compound & symmetry & system & method & remark & result \\
\hline
Sn3As2Se6 & P-3 & (0001) surface, ending in Sn over 3 Se & r²SCAN+rVV10 & - & average surface stress (f$_{xx}$ + f$_{yy}$)/2 (positive in tension) 0.1 N/m \\
monoclinic Ge$_3$F$_8$ (0 1 1) & P2$_1$/c & outermost layer Ge, subsurface F & r²SCAN+rVV10 & - & theoretical surface band gap 4.72 eV \\
tetragonal Mg$_4$TeSe$_2$S & P-4m2 & $\mathrm{Tm_{Mg}}$, Wyckoff position 2g (0, 0.5, 0.61) & r²SCAN+rVV10 with HSE06 band edges & further charges may be stable & full width at half maximum of the emission band at 300 K for hole capture at charge 0 0.53 eV \\
diamond cubic Si & Fd-3m & interstitial N next to interstitial O & HSE06 hybrid DFT & shallow levels aren't counted & highest thermodynamically stable charge state 1 e; most negative thermodynamically stable charge state -1 e \\
cubic Ba$_3$Rh$_4$Ge$_4$ & I-43m & $\mathrm{V_{Rh}}$ (q = 0), Rh-rich chemical potentials & r2SCAN meta-GGA & - & ΔE$_f$ 1.71 eV \\
cubic double perovskite Sr$_2$GaSbO$_6$ (1 1 1) & - & outermost layer a half layer of Ga, subsurface SrO$_3$ & r2SCAN meta-GGA & - & surface relaxation Δz of the outer Ga atoms (relative to the slab center, outward positive) -0.60 Å \\
tetragonal Th$_3$Si$_2$ (1 0 0) & P4/mbm & outermost layer a half layer of Th, subsurface Si & r2SCAN meta-GGA & - & work function 3.30 eV \\
trigonal Sm$_2$O$_2$(CN$_2$) & P-3m1 & $\mathrm{H_{i}}$, in the growth environment that most promotes this defect & r²SCAN with HSE06 band edges & - & formation energy at the VBM for charge state +1 -0.83 eV; formation energy at the VBM for charge state -1 4.70 eV \\